DFT (PBEsol) gives titanium(IV) oxide (P42/nmc) a calculated band gap of 2.48 eV. In the lab, TiO2 (phase not stated) shows a band gap of 3.05 eV (above 800 K).

TPSS gives NbZrV2Si4 (Pmm2) a calculated band gap of 0.00 eV.

PBE0@PBE predicts that cadmium difluoride (Pbcn) has a calculated band gap of 5.73 eV. Experiment gives CdF2 (Fm-3m) a band gap of 8.0 eV (approximate value).

HSE06@PBE gives yttrium(III) oxide (C2/m) (external pressure of 2 GPa) a calculated band gap of 5.99 eV. In the lab, Y2O3 (Ia-3) at ambient pressure shows a band gap of 5.6 eV (approximate).

DFT (PBEsol) predicts that VTaN2 (P-6m2) ((10-10) biaxial strain, ε = -1.2%) has a calculated band gap of 0.00 eV.

PBE+D3(BJ) predicts that SnPtS4 (C2/m) (+3% uniaxial strain along [001]) has a calculated band gap of 0.88 eV.

DFT (PBEsol) predicts that ZnAgLaAs2 (P3m1) (shear strain of +1.8% between the [1-100] and [0001] directions) has a calculated band gap of 0.29 eV.

rVV10 gives MnRb2S2 (Ibam) (constrained to the Rb2MnSe2 lattice) a calculated band gap of 0.80 eV.